Calculated properties

MnSr2O4 (space group P21/c, monoclinic)
functional: r2SCAN+U shifted to the HSE06 gap
theoretical absorption onset relative to the band gap: 0.04 eV
absorption threshold for vertical transitions at α = 10 μm⁻¹: 3.04 eV
absorption coefficient at 589 nm from direct transitions: 0.00 per μm
ideal solar cell efficiency for a 0.5 μm thick absorber with direct absorption only: 10.3 %

ZrAlCuS4 (space group Imma, orthorhombic)
functional: r2SCAN shifted to the HSE06 gap
theoretical absorption onset relative to the band gap: 0.06 eV
absorption threshold for vertical transitions at α = 10 μm⁻¹: 2.37 eV
absorption coefficient at 589 nm from direct transitions: 8.6 per μm
ideal solar cell efficiency for a 0.5 μm thick absorber with direct absorption only: 27.5 %

TmNa2SbTe4 (space group P2/m, monoclinic)
functional: r2SCAN+rVV10 shifted to the HSE06 gap
remark: 4f levels left out
theoretical absorption onset relative to the band gap: 0.43 eV
absorption threshold for vertical transitions at α = 10 μm⁻¹: 2.17 eV
absorption coefficient at 589 nm from direct transitions: 6.4 per μm
ideal solar cell efficiency for a 0.5 μm thick absorber with direct absorption only: 19.7 %

Ba4AsSe2I (space group P2/m)
functional: r2SCAN+rVV10 shifted to the HSE06 gap
theoretical absorption onset relative to the band gap: 0.27 eV
absorption threshold for vertical transitions at α = 10 μm⁻¹: 2.43 eV
absorption coefficient at 589 nm from direct transitions: 8.0 per μm
ideal solar cell efficiency for a 0.5 μm thick absorber with direct absorption only: 25.2 %

Np2Tl3RbSe6 (space group C2/m, monoclinic)
functional: r2SCAN+rVV10 shifted to the HSE06 gap
theoretical absorption onset relative to the band gap: 0.25 eV
absorption threshold for vertical transitions at α = 10 μm⁻¹: 2.48 eV
absorption coefficient at 589 nm from direct transitions: 6.9 per μm
ideal solar cell efficiency for a 0.5 μm thick absorber with direct absorption only: 25.6 %

CaMn2SnO6 (space group R3)
functional: r2SCAN+U shifted to the HSE06 gap
theoretical absorption onset relative to the band gap: 0.25 eV
absorption threshold for vertical transitions at α = 10 μm⁻¹: 1.94 eV
absorption coefficient at 589 nm from direct transitions: 19 per μm
ideal solar cell efficiency for a 0.5 μm thick absorber with direct absorption only: 21.2 %

CoAg3F6 (space group P21/c, monoclinic)
functional: r2SCAN+U shifted to the HSE06 gap
theoretical absorption onset relative to the band gap: 0.02 eV
absorption threshold for vertical transitions at α = 10 μm⁻¹: 2.62 eV
absorption coefficient at 589 nm from direct transitions: 0.00 per μm
ideal solar cell efficiency for a 0.5 μm thick absorber with direct absorption only: 11.3 %

BaMg2Se3 (space group Immm)
functional: r2SCAN+rVV10 shifted to the HSE06 gap
theoretical absorption onset relative to the band gap: 0.75 eV
absorption threshold for vertical transitions at α = 10 μm⁻¹: 3.83 eV
absorption coefficient at 589 nm from direct transitions: 0.00 per μm
ideal solar cell efficiency for a 0.5 μm thick absorber with direct absorption only: 3.3 %